formula  symmetry  case  theory  calculated band gap [eV]
MoAu3  Pmmn  -  r²SCAN  0.00
triclinic C4H12Br6O4Ta2  P-1, #2  -  HSE06+D3  3.60
cubic HLuO  F-43m, #216  -  HSEsol  4.89
monoclinic NiO4V  P2/c, #13  in the unit cell of FeVO4  GGA-PBEsol  0.00